Formula; Space group; Case; Functional; Remark; Result
Au2InSn; Pmmn, #59; (100) face, 4.2 Å film; DFT-r2SCAN; -; D(E) averaged from about 0.2 eV below to about 0.2 eV above E_F 0.429 states/eV per atom
V2Co2Au; P4/mbm, #127; (100) face, 13.6 Å film; DFT-HSE06; -; D(E) averaged from about 0.2 eV below to about 0.2 eV above E_F 0.546 states/eV per atom
LaPdGaAl; R3m, #160; (11-20) face, 6.4 Å film; DFT (LDA); -; D(E) averaged from about 0.2 eV below to about 0.2 eV above E_F 0.916 states/eV per atom
VMo; Fd-3m, #227; (311) face, 11.0 Å film; DFT-HSE06; -; D(E) averaged from about 0.2 eV below to about 0.2 eV above E_F 0.570 states/eV per atom
Ba3Sr2In4; P-3m1, #164; (10-11) face, 9.2 Å film; WC; -; D(E) averaged from about 0.2 eV below to about 0.2 eV above E_F 0.567 states/eV per atom
Sr2RhGa; R3m, #160; (11-20) face, 10.7 Å film; r²SCAN+D3(BJ); -; D(E) averaged from about 0.2 eV below to about 0.2 eV above E_F 0.686 states/eV per atom
TaVB4; P6/mmm; (11-20) surface, 6.1 Å film; optPBE-vdW; -; D(E) averaged from about 0.2 eV below to about 0.2 eV above E_F 0.270 states/eV per atom
Y5Ag; P4/mmm, #123; (110) face, 10.0 Å film; HSEsol; -; D(E) averaged from about 0.2 eV below to about 0.2 eV above E_F 1.382 states/eV per atom
PdAuCuSn2; P3m1, #156; -; AM05; -; D(E) averaged from about 0.2 eV below to about 0.2 eV above E_F 0.324 states/eV per atom
CrPd2Au6; C2/m; (001) surface, 6.1 Å film; DFT-PBEsol; not the ground state; "D(E) averaged from about 0.2 eV below to about 0.2 eV above E_F 0.622 states/eV per atom; spin polarization around the Fermi energy 38.09 %; maximum atom-resolved spin moment 3.320 μ_B"
TaNb6Mo2; C2/m, #12; -; WC; -; D(E) averaged from about 0.2 eV below to about 0.2 eV above E_F 1.075 states/eV per atom
Au3Ag2In; Pmmn, #59; (100) face, 7.2 Å film; WC; doubtful; D(E) averaged from about 0.2 eV below to about 0.2 eV above E_F 0.325 states/eV per atom
Sn2Si7C; R3m, #160; (11-20) face, 7.7 Å film; DFT (LDA); -; D(E) averaged from about 0.2 eV below to about 0.2 eV above E_F 0.339 states/eV per atom
TlFeS2; C2/m, #12; -; DFT-r2SCAN; "not the ground state; doubtful"; D(E) averaged from about 0.2 eV below to about 0.2 eV above E_F 0.650 states/eV per atom
ScZr3Ru4; R-3m, #166; -; vdW-DF-C09; -; D(E) averaged from about 0.2 eV below to about 0.2 eV above E_F 0.308 states/eV per atom
Hf2Zn3; Cmcm, #63; (001) face, 8.4 Å film; DFT-HSE06; -; D(E) averaged from about 0.2 eV below to about 0.2 eV above E_F 0.791 states/eV per atom